Simulation summary

crystal  symmetry  case  functional  remark  work function Φ [eV]
(100)-oriented tetragonal YZnGa3 surface  I4mm  thickness t = 10.4 Å  HSE06 hybrid DFT  -  4.08
Mg2Sc2Ag3  R-3m  (0001) surface, 14.2 Å film  DFT (PBEsol)  -  3.69
(11-20)-oriented rhombohedral PtPdNi2 surface  R-3m  thickness t = 8.0 Å  DFT (PBEsol)  -  4.94
(100)-oriented tetragonal Cu5Zn2Al surface  I4/mmm  thickness t = 7.4 Å  r2SCAN meta-GGA  -  4.41
(010)-oriented orthorhombic Nb5Ge surface  Cmmm  thickness t = 13.5 Å  DFT (PBEsol)  -  4.91
(010)-oriented monoclinic VMoAs4 surface  Cm  thickness t = 6.5 Å  DFT-LDA  -  4.84
TiRh3  Pm-3m  (111) surface, 11.0 Å film  DFT-LDA  -  5.03
(110)-oriented tetragonal Ti2RuAu surface  P4/mmm  thickness t = 8.6 Å  HSE06 hybrid DFT  -  4.40
(100)-oriented tetragonal FeCoPt surface  I4mm  thickness t = 5.3 Å  HSE06 hybrid DFT  doubtful  4.67
CaHgSn  P63mc  (10-10) surface, 12.5 Å film  DFT-LDA  -  4.36
Zr2Al3  P4/m  (110) surface, 4.7 Å film  HSE06 hybrid DFT  -  3.60
(110)-oriented tetragonal Hf5Fe4Al surface  P4/mmm  thickness t = 8.8 Å  HSE06 hybrid DFT  doubtful  4.21